Simulation summary

With r2SCAN with semicore states, we obtain for an In atom (bonded to 6 O at 2.16 to 2.25 Å) in amorphous InZnO_x (In/Zn = 1/1) (sample 3, generated by quenching, no defect introduced) (remark: such values missed their lab check, which had only other elements; a learned potential made the glass) a ¹¹⁵In quadrupolar coupling constant C_Q of 125 MHz.
With HSE06 on r2SCAN geometries, we obtain for an In atom (bonded to 5 O and 1 H; to 6 O without the defect; 2.40 Å from the defect) at interstitial H (charge -1; as H on metal; nearest metals Zn at 1.6 Å, In at 1.9 Å, In at 2.4 Å, In at 3.1 Å and In at 3.2 Å) in amorphous In-Ga-Zn oxide (In:Ga:Zn = 4:2:3) (remark: such values missed their lab check, which had only other elements; a learned potential made the glass; usually not the lowest form at this charge; includes a lasting rearrangement of the glass) a ¹¹⁵In quadrupolar coupling constant C_Q of -224 MHz.
Calculations on an In atom (bonded to 6 O at 2.10 to 2.29 Å) in amorphous InGaO_x (In/Ga = 2/1) (sample 2, generated by quenching, no defect introduced) with LAK on r2SCAN geometries (remark: such values missed their lab check, which had only other elements; a learned potential made the glass; the sign means little, as η is near 1) yield a ¹¹⁵In quadrupolar coupling constant C_Q of 132 MHz.
With r²SCAN, we obtain for an In atom (neighbours O at 2.05, 2.13, 2.19 and 2.20 Å; H at 1.88 Å; nearest metal In at 3.32 Å; 1.88 Å from the defect) at an O vacancy holding one H (charge +1; as H on metal; the missing O was bonded to 3 In; nearest metals In at 2.2 Å, In at 2.2 Å, In at 2.3 Å, In at 3.8 Å and In at 3.8 Å) in amorphous In2O3 (remark: such values missed their lab check, which had only other elements; a learned potential made the glass) a ¹¹⁵In quadrupolar coupling constant C_Q of -192 MHz and a η (EFG) of 0.24.